{"compound": "Cs2ReFBr5", "space_group": "I4mm", "system": "(100) surface, 7.5 Å film", "method": "DFT (r2SCAN)", "remark": "not the ground state", "net magnetic moment μ [μB/atom]": 0.33}
{"compound": "Al4Cu2Co", "space_group": "R-3m", "method": "r2SCAN+rVV10", "N(E) within ~0.2 eV of EF [states/eV per atom]": 0.407, "spin polarization ratio near the Fermi energy [%]": -26.06, "largest single-site spin moment (m_max) [Bohr magnetons]": 1.097}
{"compound": "SbBrCl3", "space_group": "P1", "system": "neutral Br-site vacancy (site 1 of 2), 30-site supercell", "method": "rVV10", "theoretical largest energy gap near the Fermi level [eV]": 1.581, "theoretical energy separation between the highest filled and lowest empty states [eV]": 0.147}
{"compound": "Ta2WN3", "space_group": "P3", "system": "neutral Ta vacancy (6-fold site), 36-atom cell", "method": "DFT (r2SCAN)", "average outward displacement of the defect's nearest neighbors [Å]": 0.056, "displacement d_max of the most displaced host atom [Å]": 0.124}
{"compound": "PtS2Cl2", "space_group": "C2/m", "system": "freestanding sheet, 2 ML", "method": "HSE06+D3", "cleavage energy Ecl [J/m^2]": 0.21}
{"compound": "Ti4C2GeSn(11-20) surface", "space_group": "P-6m2", "system": "t_film = 6.2 Å", "method": "r2SCAN+rVV10", "N(E) within ~0.2 eV of EF [states/eV per atom]": 0.689}
{"compound": "Al4Ag", "space_group": "C2/m", "system": "Si atom occupying an Al lattice site, 1 out of 24", "method": "MS0", "N(E) within ~0.4 eV of EF [states/eV per atom]": 0.359}
{"compound": "Ga3InAl2PAs5", "space_group": "R3", "method": "r2SCANh", "remark": "doubtful", "theoretical electronic band gap [eV]": 1.46}
{"compound": "Al2GaPAs2(100) surface", "space_group": "Immm", "system": "t_film = 3.6 Å", "method": "DFT-PBEsol", "specific surface energy [J/m^2]": 0.54}
{"compound": "Ti5Nb2Au", "space_group": "I4/mmm", "system": "neutral Ti vacancy (next to 8 Ti), 32-atom cell", "method": "DFT-PBEsol", "N(E) within ~0.4 eV of EF [states/eV per atom]": 1.410}
{"compound": "Sc2YSb3", "space_group": "I4/mmm", "method": "DFT (LDA)", "N(E) within ~0.2 eV of EF [states/eV per atom]": 0.175}
{"compound": "antifluorite magnesium germanide", "space_group": "Fm-3m", "system": "Hf atom occupying a Mg lattice site, 1 out of 16", "method": "DFT (r2SCAN)", "length of lattice vector a [Å]": 6.369, "average nearest-neighbor distance at the 4-coordinate dopant site [Å]": 2.729, "ΔV_atom/V_atom [%]": 0.164}
{"compound": "Ti2Fe3As2", "space_group": "R3m", "system": "Y substituting for Ti (13-fold site), 12.5% Y", "method": "DFT (r2SCAN)", "length of lattice vector a [Å]": 4.047, "c lattice constant [Å]": 19.60, "average nearest-neighbor distance at the 13-coordinate dopant site [Å]": 2.757, "ΔV_atom/V_atom [%]": 2.982}
{"compound": "AlIrCeH2", "space_group": "P6_3/mmc", "system": "neutral antisite Ce on the Al sublattice, 30-site supercell", "method": "DFT-PBEsol", "average outward displacement of the defect's nearest neighbors [Å]": 0.004, "displacement d_max of the most displaced host atom [Å]": 0.182}
{"compound": "IrMoSi", "space_group": "Pnma", "system": "neutral Si-site vacancy, 24-site supercell", "method": "DFT (r2SCAN)", "N(E) within ~0.4 eV of EF [states/eV per atom]": 0.625}
{"compound": "Ag2LaSi2(100) surface", "space_group": "I4/mmm", "system": "t_film = 4.3 Å", "method": "DFT (r2SCAN)", "average nearest-neighbor distance [Å]": 2.580, "slab thickness between the outermost nuclei [Å]": 2.145, "smallest interatomic separation [Å]": 2.362}
{"compound": "MnNaRb2O4(010) surface", "space_group": "P2_1/m", "system": "t_film = 8.9 Å", "method": "DFT (r2SCAN)", "net magnetic moment μ [μB/atom]": 0.25}
{"compound": "H2NiSeO5", "space_group": "C2/c", "system": "neutral O vacancy (next to 2 H), 36-atom cell", "method": "RS-DDH", "theoretical largest energy gap near the Fermi level [eV]": 5.326, "theoretical energy separation between the highest filled and lowest empty states [eV]": 5.326, "total magnetic moment per cell [Bohr magnetons]": 8, "largest single-site spin moment (m_max) [Bohr magnetons]": 1.750}
{"compound": "InAgAuY", "space_group": "Imm2", "method": "DFT (r2SCAN)", "theoretical electronic band gap [eV]": 0.00}
{"compound": "NiSbTe(001) surface", "space_group": "P2_13", "system": "t_film = 9.4 Å", "method": "r2SCAN+rVV10", "electron work function [eV]": 4.57}
{"compound": "AlZr2Si2(010) surface", "space_group": "C2/c", "system": "t_film = 5.2 Å", "method": "rMS-RPBEl", "remark": "doubtful: the k-mesh, or the interpolation on it, may be too coarse", "electron work function [eV]": 3.69}
{"compound": "LaBa2O3", "space_group": "Immm", "method": "hybrid DFT (HSE06)", "remark": "doubtful: it includes the strain energy of another functional's geometry", "ΔEf [eV/atom]": -2.71}
{"compound": "Zr2V3Ir", "space_group": "R-3m", "method": "DFT-PBEsol", "bulk modulus K [GPa]": 191}
{"compound": "MgAl2O4 (magnesium aluminum oxide)", "space_group": "I4_1/amd", "system": "H atom occupying an O lattice site, 1 out of 16", "method": "TASK", "theoretical largest energy gap near the Fermi level [eV]": 4.861, "theoretical energy separation between the highest filled and lowest empty states [eV]": 2.025}